First-principles data

r2SCAN meta-GGA run on Ru₃Re(10-10) (No. 194) finished: γ_surf = 3.03 J/m^2
r2SCAN meta-GGA run on Al₇₂TaLa₂₃ (No. 187), spin-restricted finished: mean atomic volume = 22.1 Å3/atom
RPBE run on Zr₅Sc₃N₈ (No. 166), compare: mixture finished: RPBE equilibrium volume = 12.08 Å3/atom, RPBE formation energy = -1.643 eV/atom
r2SCAN meta-GGA run on ZnBe₄Ru (No. 216) finished: modulus of rigidity = 78 GPa, modulus of elasticity = 203 GPa
r²SCAN+rVV10 run on Sn₂CuCoZr₂ (No. 156) finished: maximum local moment m_max = 0.70 Bohr magnetons, magnetisation μ_0M = 0.00 T, unsigned degree of spin polarisation at E_F = 0.00 %, magnetic energy difference ΔE = E_other − E_FM (lowest-energy other order) = -5 meV per magnetic atom
r2SCAN meta-GGA run on AlPd₂Y(10-12) (No. 194) finished: γ_surf = 1.39 J/m^2
r2SCAN meta-GGA run on KCaI3 (Cmcm) finished: mean atomic volume = 40.7 Å3/atom
r2SCAN meta-GGA run on Zr₆N(01-13) (No. 164) finished: work function φ = 3.76 eV
r2SCAN meta-GGA run on InSc₂Te(10-10) (No. 194) (remark: on (10−10), N next to Sc, H to In and Sc) finished: energy of dissociatively adsorbed NH₃ with adjacent fragments, using the r²SCAN functional = -1.05 eV
r²SCAN+rVV10 run on Pd₄Gd₃Si₄ (No. 71) finished: ΔE_f = -0.97 eV/atom
r2SCAN meta-GGA run on Cu₂Ca₅N₄ (No. 130) finished: ΔE_f = -0.80 eV/atom
r2SCAN meta-GGA run on BiY₃S₆ (No. 11) finished: theoretical smallest direct band-gap energy E_g,dir = 2.20 eV
r²SCAN+rVV10 run on RhCuTe₄ (No. 10) finished: ΔE_f = -0.26 eV/atom
r2SCAN meta-GGA run on SnCo₃Si₂ (No. 1) finished: magnetic moment per atom = 0.02 μB per atom
r2SCAN meta-GGA run on In₆Ni₅Nd₇Ge₃(10-10) (No. 174) (remark: on the Nd side of (10−10), O next to Nd, H to Nd and Ni) finished: DFT-r2SCAN reaction barrier for H₂O dissociation from the adsorbed molecular precursor = 0.36 eV, energy of dissociatively adsorbed H₂O with adjacent fragments, using the r²SCAN functional = -2.21 eV, r²SCAN transition state energy for dissociative chemisorption of H₂O = -0.56 eV
r2SCAN meta-GGA run on In₂ScSe₄ (No. 166) finished: bulk modulus B = 26 GPa